Computed values

H2 adsorbed on O-MoOF3*-bearing amorphous SiO2 surface with 4.1 OH per nm², made by O-H* + MoOF4 → O-MoOF3* + HF (lateral cell area 1.45 nm², under 10 Pa of gas) was studied in transition-state theory on ωB97M-V//r²SCAN+rVV10 (remark: not checked against measurements; one patch of a glass that a learned potential made; the slab has a lower form), where its log10 of the equilibrium site occupancy (fraction of sites) by the intact molecule at 250 °C, neglecting reactions equals -6.8.